Computed values

amorphous SiO2/largely crystalline HfO2 with an oxide layer of 75% C and 25% Al was studied in r²SCAN (remark: a learned potential made the glass), where its shift in threshold voltage equals -0.354 V, its added thickness equals 3.407 Å and its formation energy E_f per cation (crystalline oxide reference) equals 0.011 eV.
Im-3 IrSb3(110) on Fm-3m PbPo(110) was studied in r2SCAN+rVV10, where its shortest nearest-neighbour distance across the interface equals 2.72 Å.
CuAlSe2(110) deposited on Ga2AsP(100) [zincblende (110)] was studied in r2SCAN+rVV10 (remark: not checked against measurements), where its valence band offset Ev(film) − Ev(substrate) equals -0.03 eV and its conduction band offset Ec(film) − Ec(substrate) equals 0.10 eV.
Within r2SCAN+rVV10 with HSE06 band edges, monolayer HfSe2 on Ti2CCl2 (remark: this method failed a lab check: a barrier's change between two contacts, against spectra) is found to have a φBn of 0.245 eV and a φBp of 0.891 eV.
Within r2SCAN+rVV10, Pnma YScO3(110) on Pbcm PbO(100) is found to have an interface separation energy of 0.47 J m-2, a shortest nearest-neighbour distance across the interface of 2.49 Å and an interface dipole barrier of -0.08 eV.
an In0.125Al0.3125Ga0.5625P/AlP heterostructure, coherently strained to (001)-oriented AlP was studied in HSE06 + SOC, where its conduction band offset Ec(second layer) − Ec(first layer) equals -0.378 eV, its valence band offset Ev(first layer) − Ev(second layer) equals 0.489 eV, its calculated bandgap of the first layer equals 2.138 eV and its calculated bandgap of the second layer equals 2.250 eV.
P-43m Cu3TaS4(110) on Fdd2 Sr3P4(010) was studied in r2SCAN+rVV10 with HSE06 band edges, where its valence band offset Ev(film) − Ev(substrate) equals -1.47 eV and its conduction band offset Ec(film) − Ec(substrate) equals -0.12 eV.
Within r2SCAN+rVV10, CuZn(110) on a ThO2(111) (fluorite structure) substrate is found to have a separation between the metal and substrate slabs of 2.38 Å.
an AlPSb (93.75% Sb)/AlGaSb (37.5% Al) heterostructure, coherently strained to (110)-oriented GaSb was studied in HSE06 + SOC, where its conduction band offset Ec(second layer) − Ec(first layer) equals -0.082 eV, its valence band offset Ev(first layer) − Ev(second layer) equals -0.338 eV, its calculated bandgap of the first layer equals 1.468 eV and its calculated bandgap of the second layer equals 1.047 eV.
Within r2SCAN+rVV10, InSb(110) on a RbTbSe2(10-14) substrate is found to have an interface separation energy of 0.38 J m-2, a shortest nearest-neighbour distance across the interface of 2.79 Å and an interface dipole barrier of 0.96 eV.
Within r²SCAN, InAlAs2(001) with a TiNi2Ga overlayer is found to have an interface energy of 0.84 J m-2.
Within r2SCAN+rVV10, WN(10-10) on an AlP(110) substrate is found to have a shortest nearest-neighbour distance across the interface of 1.84 Å and an interface dipole barrier of 0.50 eV.